Simulation summary

According to rev-vdW-DF2, the band of the skeletal bend at Si bonded to C and three O (the lower in wavenumber of 2 such; 2 modes per cell) at the reacting site after the step O-H* + SiPh(OMe)3 → O-SiPh(OMe)2* + MeOH on OH-terminated amorphous SiO2 (4.1 OH nm⁻²) (A_cell = 1.5 nm²) (remark: such values missed their lab check in r2SCAN+rVV10; one small patch, and a learned potential made the glass; the product may have lower forms; less sure, as it couples to atoms that were held) has a harmonic wavenumber (intensity-weighted mean) of 476 cm-1.

According to PBEsol, the band of the bend of SiH bonded to three Si (2 modes per cell) at the reacting site after the step AsH3(g) → AsH2* + H* (at the two atoms of one dimer (bare Si and bare Si)) on clean, 2×1-reconstructed (001) face of silicon (A_cell = 2.4 nm²) (remark: the product may have lower forms) has a harmonic wavenumber (intensity-weighted mean) of 587 cm-1.